First-principles data

NaMg4 (space group P21/m) by r²SCAN => volume per atom 25.0 Å^3/atom
B₂Ba₃O₁₂ReTi₂ (space group Ima2) by r²SCAN => magnetic moment per atom 0.00 μ_B/atom
strontium zinc tin nitride (Sr₂Zn₂SnN₄) (space group R-3m) by r²SCAN => formation energy -0.41 eV atom⁻¹
barium yttrium telluride (BaY₂Te₄) (space group Pnma), gap: HSE06, wavelength: 589, thickness: 500 by r2SCAN with independent particles and HSE06's gap, where absorption reaches 1 per μm (remark: 0.72 eV above the gap) => optical absorption edge taken at α = 1 μm⁻¹ 2.19 eV
intermetallic CaCo₂Zn₃ (space group P6/mmm) by r²SCAN => G 49 GPa, Young's modulus E 121 GPa
molybdenum silicide (MoSi₃) (space group I4/mmm) by r²SCAN => magnetic moment per atom 0.00 μ_B/atom
copper scandium oxide (CuScO₃) (space group R3c) by r2SCAN+U => B_0 174 GPa
S₇Si₃ (space group P2₁/c) by r2SCAN+rVV10 => volume per atom 23.8 Å^3/atom
intermetallic Zr₁₀MoBi₅ (space group I422) by r²SCAN => formation energy -0.38 eV atom⁻¹
ruthenium silver phosphide (Ru₂AgP₃) (space group Pnma) by r2SCAN+rVV10 => crystal density 7.59 g/cm^3, energy above the convex hull of competing phases 284 meV per atom, cohesive energy 4.81 eV atom⁻¹, N(E_F) 0.28 per eV per atom
sodium strontium antimonide (NaSrSb) (space group F-43m), type: ZrBeSi by the RPA on a second structure type (on r2SCAN's orbitals) => RPA total energy of the ZrBeSi-type polymorph relative to this structure 15 meV per atom
copper indium zirconium telluride (CuInZrTe₄) (space group Pc) by r2SCAN+rVV10 => formation energy -0.50 eV atom⁻¹
chalcopyrite CdSiAs2 (space group I-42d), light: sun, lifetime: 1, gap: HSE06, bands: semilocal by HSE06, with r2SCAN's spin-orbit correction => computed band-gap energy (E_g) in the PV cell 1.47 eV; vs lab value: band gap = 1.52 eV (chalcopyrite, 300 K, direct, undoped)
strontium magnesium ruthenium hydride (SrMg₂RuH₈) (space group P-3m1) by r²SCAN => G 42 GPa, Young's modulus E 101 GPa
Cd2PF (space group I41/amd) by r2SCAN+rVV10 => crystal density 6.42 g/cm^3, energy above the convex hull of competing phases 84 meV per atom, cohesive energy 2.71 eV atom⁻¹
thallium fluoride (TlF₂) (space group R-3m) by r²SCAN => magnetic moment per atom 0.00 μ_B/atom